{"formula": "Ba2CoLiN", "sg": "P4/mmm", "xc": "r2SCAN+rVV10", "formation enthalpy [eV atom⁻¹]": -0.23}
{"formula": "wurtzite-stannite copper zinc germanium selenide", "xc": "LDA", "formation enthalpy [eV atom⁻¹]": -0.22}
{"formula": "BaCdZnBi2", "sg": "Cmc21", "xc": "optB88-vdW", "remark": "doubtful: it includes the strain energy of another functional's geometry", "formation enthalpy [eV atom⁻¹]": -0.38}
{"formula": "Li2PdBr6", "sg": "R-3", "xc": "r2SCAN+D3(BJ)", "formation enthalpy [eV atom⁻¹]": -1.15}